DFT results

| compound | case | method | distance from the Mn atom to its nearest neighbour, N (charge +4) [Å] | distance from the Mn atom to its nearest neighbour, N (charge +3) [Å] | distance from the Mn atom to its nearest neighbour, N (charge +1) [Å] | distance from the Mn atom to its nearest neighbour, N (charge -1) [Å] |
|---|---|---|---|---|---|---|
| wurtzite AlN | Mn interstitial | DFT (r2SCAN) | 1.85 | 1.97 | 2.12 | 2.05 |